Calculated properties

| Crystal | Case | Method | Remark | E_vac − E_CBM [eV] |
|---|---|---|---|---|
| HfTiAs₂Br₂ | ultrathin sheet, biaxial strain ε∥ = +2% | PBE | doubtful | 3.90 |
| ordered SnS₁.₅Se₀.₅ | ultrathin sheet, biaxial strain ε∥ = +1% | PBE | doubtful | 4.99 |